DFT results

CaAg2Ga6 (Immm) | r2SCAN | plasma frequency: 4.79 eV | rms Fermi velocity: 6.89 ×10⁵ m/s | resistivity times mean free path: 16.4 ×10⁻¹⁶ Ω m² | lowest plasma frequency: 4.47 eV | highest plasma frequency: 5.12 eV | resistivity times mean free path along best axis: 14.1 ×10⁻¹⁶ Ω m²
Ca2FePtO6 (P21/c) | r2SCAN+U | elastic constant (C44): 91.5 GPa | elastic constant (C55): 69.7 GPa | elastic constant (C66): 74.1 GPa | elastic constant (C15): -3.1 GPa | elastic constant (C25): -4.0 GPa | elastic constant (C35): 7.9 GPa